SiH₃Cl adsorbed on Ru(0001)-(2×2)-O with 0.25 ML O in hcp hollows, intact molecule, surface coverage 0.99 nm^-2 by vdW-DF2 (remark: not checked against measurements; at best metastable, as a reacted form is lower in r2SCAN+rVV10) => electronic adsorption energy ΔE_ads, exothermic negative -0.49 eV